Computed values

- Au3Cu7 (#12): PET-MAD-S 1.6 (machine-learned potential) formation energy -0.03 eV per atom
- ordered Sn0.5Si0.5P (#122): r2SCAN meta-GGA formation energy 0.06 eV per atom
- Sc6PtS2 (#189): SCAN+rVV10 (remark: doubtful: it includes the strain energy of another functional's geometry) formation energy -1.20 eV per atom
- Cr3Mo3Ge2 (#155): MACE-MPA-0 (machine-learned potential) formation energy -0.09 eV per atom
- Y2PdAg (#225): r2SCAN-L formation energy -0.55 eV per atom
- LuCr4C4 (#87): SevenNet-0 (machine-learned potential) formation energy -0.33 eV per atom
- Lu4ZrSn3O14 (#166): r2SCAN meta-GGA formation energy -3.06 eV per atom
- LaFeAl4 (Pmma): DFT (PBEsol) formation energy -0.45 eV per atom
- Mo2CoAg (#25): DFT (PBEsol) formation energy 0.36 eV per atom
- Cd2Be6S5Te3 (#156): PET-MAD-S 1.6 (machine-learned potential) formation energy -0.70 eV per atom
- In7P4As3 (#160), R3m ordering, 14% unlike pairs: r2SCAN+rVV10 (remark: doubtful: it includes the strain energy of another functional's geometry) formation energy -0.35 eV per atom
- Tl2SnBr6 (#225): DFT (PBEsol) formation energy -0.88 eV per atom
- 2H-tungsten(IV) telluride (#194): r2SCAN meta-GGA (remark: doubtful: it includes the strain energy of another functional's geometry) formation energy -0.08 eV per atom [experiment: WTe2 (Pmn21): formation enthalpy = -38 kJ/mol, or -0.131 eV/atom (single crystal, 298.15 K, fluorine combustion calorimetry)]
- NiPtAg12 (#2): DFT (PBEsol) formation energy 0.05 eV per atom
- Mn2Pt3Pd3 (P1): MS-PBEl (remark: doubtful: it includes the strain energy of another functional's geometry) formation energy -0.26 eV per atom
- SrVNiAs2 (#119): DFT-LDA formation energy -0.74 eV per atom
- manganese monoarsenide (#194): PET-OMat-S (machine-learned potential) formation energy -0.25 eV per atom [experiment: formation enthalpy = -57.3 kJ/mol (kaneite, single crystal, 298.15 K)]
- YScIn2N4 (#160): DFT (PBEsol) formation energy -0.90 eV per atom
- AuAg2 (#71): HSE06 hybrid DFT (remark: doubtful: it includes the strain energy of another functional's geometry) formation energy -0.03 eV per atom
- Nb3Ti2Mo2 (#166): PET-OMAD-S (machine-learned potential) formation energy -0.06 eV per atom
- Ag7Tl (Fm-3m): HSE06 hybrid DFT formation energy 0.03 eV per atom
- BaCuSO6 (#149): MACE-MPA-0 (machine-learned potential) formation energy -1.34 eV per atom
- NpNi2Si2 (I4/mmm): PET-OMat-S (machine-learned potential) formation energy -0.56 eV per atom
- TaMo2Te6 (#187): vdW-DF3-opt1 formation energy -0.24 eV per atom
- WMo2NbSe8 (#156): SevenNet-0 (machine-learned potential) (remark: doubtful: it includes the strain energy of another functional's geometry) formation energy -0.72 eV per atom
- InB2NSb2 (P3m1): r2SCAN meta-GGA formation energy 0.14 eV per atom
- ordered InTe0.5Se0.5 (#156): PET-OMat-S+D3(BJ) (machine-learned potential) formation energy -0.37 eV per atom
- SPF3 (#62): SevenNet-0+D3(BJ) (machine-learned potential) (remark: doubtful: it relaxed to a cell whose proportions differ from the given one's by over 8%) formation energy -0.88 eV per atom
- CoNi2Ge (P4/mmm): RPA@PBEsol (remark: doubtful: it includes the strain energy of another functional's geometry) formation energy -0.18 eV per atom
- TiAu4 (#87): DFT (PBEsol) formation energy -0.33 eV per atom
- Ag5Sn3 (#12): HSE06 hybrid DFT formation energy 0.08 eV per atom
- ordered Sn1.5Si1.5N4 (#5): PET-OMat-S+D3(BJ) (machine-learned potential) formation energy -0.48 eV per atom